DFT results

| Formula | Symmetry | System | Functional | Remark | ΔH$_{f}$ [eV atom⁻¹] | measured |
|---|---|---|---|---|---|---|
| GeSi3C3Sn | P3m1 | - | PET-OMAD-S (machine-learned potential) | - | 0.3 | - |
| Fe2P-type barium chloride | - | - | r²SCAN+rVV10 | doubtful: it includes the strain energy of another functional's geometry | -3.0 | BaCl2 (Pnma): formation enthalpy -855 kJ/mol (298 K) |
| CrMnB8 | C2/m | - | MACE-MPA-0 (machine-learned potential) | - | -0.3 | - |
| Ru4GeSi3 | R3 | - | PBEsol | - | -0.6 | - |
| PbCo$_{2}$Re$_{6}$O$_{18}$ | R$\bar{3}$m | - | PBE+U | - | -1.8 | - |
| InCoNi | P6$_{3}$/mmc | - | PBE | - | 0.2 | - |
| Fe3Ir4In | Pmmm | - | LDA | doubtful: it includes the strain energy of another functional's geometry | 0.2 | - |
| WReS$_{4}$ | P$\bar{6}$m2 | - | PBE+D3(BJ) | - | -0.7 | - |
| SiGe | I$\bar{4}$m2 | - | PBE | - | 0.0 | - |
| Hg$_{3}$S$_{2}$Te | I$\bar{4}$m2 | - | WC | - | -0.2 | - |
| Ru$_{2}$SbS | Pmm2 | - | SevenNet-0 (machine-learned potential) | doubtful: it relaxed to a cell whose proportions differ from the given one's by over 8% | -0.1 | - |
| LaCuO3 | Pm-3m | started as Pm-3m | PBEsol | - | -2.0 | - |